Computed values

monoclinic HfO2 (P21/c), Gd on Hf's site, in the growth that favours it most, with chemical potentials relative to the elements of -7.92 eV for Gd and -9.21 eV for Hf / r2SCAN with HSE06 band edges + a polaron self-interaction correction (remark: the guest's 4f shell is frozen; not checked against measurements) / charge-state 0 formation energy (EF at the VB maximum) 2.14 eV
initially bare TiN(100), then modified (N replaced by 2 O: 8.4 per nm²), recoil ejection of O from the surface, kick along the outward normal to the O atom, which has 2 O-Ti bonds to the surface and is outermost, 0.71 nm² cell at 0 K, one trajectory after a recoil of 11.01 eV / r2SCAN molecular dynamics / pull-back force on O at 57.23 fs 0.35 eV/Å